Simulation summary

Within r2SCAN+rVV10, Rb3IrO2 (Pnnm) is found to have a hole mass (along b) of 43 m_e.
Within r2SCAN+rVV10, orthorhombic Se4Sr2Zr (Pbam, orthorhombic) is found to have a bulk over shear modulus of 1.90, a longitudinal sound speed of 4.16 km/s, a transverse sound speed of 2.32 km/s, a mean sound speed of 2.58 km/s, a Debye temperature of 253 K and a minimum lattice thermal conductivity of 0.53 W/(m K).
triclinic F6FeLiYb (P-1, triclinic) was studied in r2SCAN+U, where its largest spin moment within a sphere equals 3.64 μB and its best other order less best altermagnet equals -5.5 meV per magnetic atom.
Within r2SCAN, rhombohedral Ba2InPd6Zn (R-3, rhombohedral) is found to have an interband ε2 (3 eV) of 10 and an interband ε2 (5 eV) of 4.3.
Within r2SCAN, tetragonal CeFe2Ge2 (I4/mmm, tetragonal) is found to have an interband ε2 (3 eV) of 10 and an interband ε2 (5 eV) of 10.
Within r2SCAN, TaMnPt14 (P4/mmm) is found to have a sizes of spin moments (with spin-orbit coupling, Mn) of 4.06 μB.
Within r2SCAN, Cs4Mo5O15(P2O7) (C2221) is found to have a nearest neighbours (P–O) of 1.50 Å, a nearest neighbours (Mo–O) of 1.71 Å and a nearest neighbours (Cs–O) of 2.95 Å.
orthorhombic AuGeOSc4 (Cmcm, orthorhombic) was studied in r2SCAN, where its quadrupole coupling size (O) equals 2.12 MHz and its highest NQR line (O) equals 0.636 MHz.
Within r2SCAN + spin-orbit coupling, monoclinic C20H12B2Br2 (P2_1/c, monoclinic) is found to have a r2SCAN gap with the coupling of 2.08 eV.
Within r2SCAN, rhombohedral MnS6Sc3 (R3, rhombohedral) is found to have a magnetisation of 0.23 T and a spin polarisation at Fermi level of 100 %.
Within r2SCAN shifted to the HSE06 gap, triclinic Cu3O16W4Zn (P1, triclinic) is found to have an onset of direct absorption at 1 per μm of 3.58 eV, a computed onset above band gap of 0.19 eV, an onset of direct absorption at 10 per μm of 4.10 eV, a direct absorption at 589 nm of 0.00 per μm and an efficiency of an ideal solar cell 0.5 μm thick by direct absorption of 0.8 %.
La5Co3 (P-1) was studied in r2SCAN, where its elastic constant (C44) equals 13.5 GPa, its elastic constant (C55) equals 14.1 GPa, its elastic constant (C66) equals 9.5 GPa, its elastic constant (C14) equals -0.9 GPa, its elastic constant (C15) equals -0.1 GPa and its elastic constant (C16) equals -2.6 GPa.
Within r2SCAN+rVV10, rhombohedral GdLiTe2 (R-3m, rhombohedral) is found to have an energy above hull of 0.0 meV/atom, a cohesive energy of 4.23 eV/atom, a density of 6.03 g/cm³ and a formation energy with spin-orbit coupling of -1.496 eV/atom.
Rb2CdU2Te6 (C2/m) was studied in r2SCAN+rVV10, where its electron mass (along b) equals 1.5 m_e and its electron mass (along a) equals 1.7 m_e.
Within r2SCAN, hexagonal Ca2IrZn3 (P6_3/mmc, hexagonal) is found to have a computed band gap of 0.00 eV.
tetragonal GeIrZn (P4/nmm, tetragonal) was studied in r2SCAN, where its mean Bader charge (Ir) equals -0.81 e, its mean Bader charge (Zn) equals 0.52 e and its mean Bader charge (Ge) equals 0.29 e.
Within r2SCAN, hexagonal LiSrPO4 (lithium strontium orthophosphate) (P6_1, hexagonal) is found to have an electrons per atom (filled shells, P 3p) of 1.1, a band centre from the valence band top (filled shells, P 3p) of -4.50 eV, an electrons per atom (filled shells, O 2p) of 5.2 and a band centre from the valence band top (filled shells, O 2p) of -2.18 eV.
Within r2SCAN, tetragonal Ga4GeSr2Zn3 (P-4m2, tetragonal) is found to have an interband ε2 (3 eV) of 18 and an interband ε2 (5 eV) of 5.5.
rhombohedral FeLi2O6Os (R3, rhombohedral) was studied in r2SCAN+U, where its net magnetic moment equals 0.40 μB/atom.
Within r2SCAN+rVV10, monoclinic AuCl5Ga (C2/c, monoclinic) is found to have a mean Bader basin volume (Au) of 22.4 Å³, a mean Bader basin volume (Ga) of 11.2 Å³ and a mean Bader basin volume (Cl) of 30.2 Å³.
Within r2SCAN, orthorhombic Al5MnRu6 (Cmmm, orthorhombic) is found to have a field gradient Vzz (Mn) of 0.27 ×10²¹ V/m², a field gradient's asymmetry (Mn) of 0.93, a quadrupole coupling size (Mn) of 2.12 MHz and a highest NQR line (Mn) of 0.568 MHz.
Within r2SCAN, LaRhPF (P4/nmm) is found to have a resistivity times mean free path along worst axis of 189 ×10⁻¹⁶ Ω m².
monoclinic Br6H2Tc (C2/c, monoclinic) was studied in r2SCAN+rVV10, where its formation energy equals -0.42 eV/atom.
Within r2SCAN+rVV10, Zn4MnTe5 (I-4) is found to have a net magnetic moment of 0.00 μB/atom.
Within r2SCAN, La2Rh4Ge3Si (P-4m2) is found to have a formation energy of -0.97 eV/atom.
Within r2SCAN+rVV10, cubic K3AsS3 (potassium thioarsenite) (P2_13, cubic) is found to have a volume of 28.7 Å³/atom.
Within r2SCAN, MnCoAs (P-62m) is found to have a net magnetic moment of 1.44 μB/atom.
tetragonal Cu8YZn4 (I4/mmm, tetragonal) was studied in r2SCAN, where its resistivity times mean free path along worst axis equals 14.4 ×10⁻¹⁶ Ω m².
Within r2SCAN, tetragonal LaVO4 (lanthanum orthovanadate) (I4_1/a, tetragonal) is found to have an elastic constant (C11) of 201 GPa, an elastic constant (C12) of 115 GPa, an elastic constant (C13) of 99.8 GPa, an elastic constant (C33) of 188 GPa, an elastic constant (C44) of 51.0 GPa and an elastic constant (C66) of 59.7 GPa.
Ba4Mn3TiO12 (R-3m) was studied in r2SCAN+U, where its electron density of states mass equals 27 m_e, its effective density of conduction states at 300 K equals 3.5e+21 per cm³, its distance to the next conduction band of its spin equals 0.00 eV, its hole mass equals 2.8 m_e, its hole density of states mass equals 2.5 m_e and its effective density of valence states at 300 K equals 1e+20 per cm³.
Hf3Zr3VBi2 (P-62m) was studied in r2SCAN, where its net magnetic moment equals 0.00 μB/atom.
orthorhombic B2Fe2NbTa (Amm2, orthorhombic) was studied in r2SCAN, where its nearest neighbours (B–B) equals 1.81 Å, its nearest neighbours (Fe–B) equals 2.36 Å, its nearest neighbours (Ta–B) equals 2.37 Å and its nearest neighbours (Nb–B) equals 2.38 Å.